DFT results

r2SCAN predicts that Pd5Sn2 (space group Ibam) has a resistivity times mean free path along worst axis of 17.8 ×10⁻¹⁶ Ω m².
r2SCAN+rVV10 predicts that La3RhTe2 (space group I4/mmm, No. 139) has a resistivity times mean free path along worst axis of 56.3 ×10⁻¹⁶ Ω m².